DFT results

crystal & space group & system & functional & remark & result & experiment \\
\hline
In2O3 & R-3 & (11-20) surface, 11.1 Å film & DFT (PBEsol) & - & valence band maximum below the vacuum level 6.80 eV & In2O3 (Ia-3): ionisation energy = 8.15 eV \\
stephanite (Ag$_5$SbS$_4$) & - & point defect Mg$_{Sb}$, 1-in-4 replacement & hybrid DFT (HSE06) & - & theoretical maximum gap around the Fermi energy 1.416 eV & undoped Ag5SbS4 (stephanite, Cmc21): band gap = 1.6 eV \\
CoPt$_3$ & I4/mmm, #139 & (100) surface plane, film 3.8 angstroms in thickness & hybrid DFT (HSE06) & doubtful: it includes the strain energy of another functional's geometry & E$_{surf}$ 1.88 J/m² & - \\
infinite-layer SrCuO2 & P4/mmm & Ca substituting for Sr, 1 in 8 & DFT (r2SCAN) & - & unit cell dimension a 3.898 angstrom; c lattice constant 3.414 angstrom; average of the 8 shortest interatomic distances from the doping site 2.528 angstrom; ΔV/V (per-atom volumes) -1.421 % & - \\
Ti5C3P2 & R-3m & Si substituting for C (site 1 of 2), 1 in 12 & DFT (PBEsol) & - & substitution energy 2.74 eV & - \\
SnGe$_6$Se$_3$Te$_4$ & Cm, #8 & point defect H$_{i}^{0}$, 56-site supercell, all Δμ = 0 relative to the elemental phases & hybrid DFT (HSE06) & doubtful: it includes the strain energy of another functional's geometry & energy of formation 1.19 eV & - \\
HfS2 & Fd-3m & - & MACE-MPA-0 (machine-learned potential) & - & V/N 23.3 Å³/atom & - \\
Rb$_2$CrF$_5$ & P4/mmm, #123 & point defect Se$_{F}$ (2-fold site), 1-in-20 replacement & HSEsol & - & theoretical maximum gap around the Fermi energy 2.227 eV; theoretical energy gap between occupied and unoccupied states 1.767 eV; total spin magnetic moment of the cell 1 μ_B; highest spin moment of any atom 2.529 μ_B & - \\
Ta$_3$WS$_7$Se & Cm, #8 & point defect N$_{i}^{0}$, 36-site supercell & r2SCAN+rVV10 & - & maximum change in position of a host atom 0.899 angstrom & - \\
TaPtAl & F$\bar{4}$3m, #216 & - & WC & doubtful: it includes the strain energy of another functional's geometry & formation energy -0.63 eV atom⁻¹ & - \\
LiVTiSe$_4$ & Cm, #8 & (010) surface plane, film 3.5 angstroms in thickness & DFT (LDA) & - & average DOS within approximately ±0.2 eV of the Fermi level 0.588 states/eV per atom; spin polarization near the Fermi level 99.82 %; highest spin moment of any atom 1.246 μ_B & - \\
LaZrNi4Ga2 & P-6m2 & Pb substituting for Ga, 1 in 8 & DFT (PBEsol) & - & average DOS within approximately ±0.4 eV of the Fermi level 0.706 states/eV per atom & - \\
PtNb$_2$Te$_6$ & C2/m, #12 & - & BEEF-vdW & - & formation energy -0.38 eV atom⁻¹ & - \\
Rb$_4$Hg$_2$O & C2/m, #12 & (010) surface plane, film 10.7 angstroms in thickness & hybrid DFT (HSE06) & - & vacuum work function 1.94 eV & - \\
Zr$_2$AuZn & P4/mmm, #123 & (110) surface plane, film 6.6 angstroms in thickness & DFT (PBEsol) & - & vacuum work function 3.91 eV & - \\
KAsF6 & R-3m & - & hybrid DFT (HSE06) & - & theoretical lowest direct band-gap energy E$_{dir}$ 8.089 eV & - \\